Calculated properties

compound & functional & remark & shortest distance to an Al atom at the most stable adsorption site [angstrom] & Δz from the clean surface's topmost atom, at the most stable binding site [angstrom] & absolute value of the Hirshfeld-projected spin moment on the adatom, most stable site [μ_B] \\
\hline
one Al adatom on Al(111) with substitutional Ir at x = 0.25 in the first atomic layer & r2SCAN+rVV10 & a lower site may have been missed; the adatom is metastable, as it's lower once it enters or rearranges the surface; the added element's arrangement is assumed & 2.69 & 2.19 & 0.00 \\